MeSO3H adsorbed on Ru(0001), with a quarter layer of O in hcp hollows (2×2), coverage 0.99 per nm², intact by rev-vdW-DF2 (remark: at best metastable, as a reacted form is lower in r2SCAN+rVV10) → shortest bond from adsorbate O to surface Ru 2.18 angstrom